{"compound": "amorphous HfO2 with 6.7 OH per 100 Å² of surface", "system": "tetrakis(dimethylamido)hafnium adsorbed on a full inhibitor layer of 1,2,4-triazole (bound by triazole + OH* → C2H2N3* + H2O; 4.2 per nm²), less one molecule per cell,, 1.19 nm² cell", "method": "transition-state theory on r²SCAN+rVV10", "remark": "not checked against measurements; one patch of a glass that a learned potential made; with estimated vibrations", "log10[k_des,mol (s⁻¹)] at 150 °C": 10.9}
{"compound": "bare TiN(100)", "system": "reaction C2H5S2* → C2H4S + S* + H* at a full inhibitor layer of 1,2-ethanedithiol (bound by ethanedithiol → C2H5S2* + ½ H2; 3.4 per nm²), 1.78 nm² cell", "method": "transition-state theory on optB88-vdW//r²SCAN+rVV10", "remark": "r2SCAN+rVV10 missed its lab check on layers' densities and losses; faster ways of decomposing weren't searched; with estimated vibrations", "log10 of the site-normalized net reaction rate in s⁻¹ at 150 °C, with competing channels neglected": -12.8, "log10 of the site-normalized net reaction rate in s⁻¹ at 250 °C, with competing channels neglected": -7.3, "log10 of the site-normalized net reaction rate in s⁻¹ at 350 °C, with competing channels neglected": -3.6, "log10 of the site-normalized net reaction rate in s⁻¹ at 450 °C, with competing channels neglected": -1.0}